MS2 run on zinc-blende AsGa [No. 216] finished: electron effective mass = 0.05 m_e [observed: electron mass 0.067 m_e (cubic, 300 K)]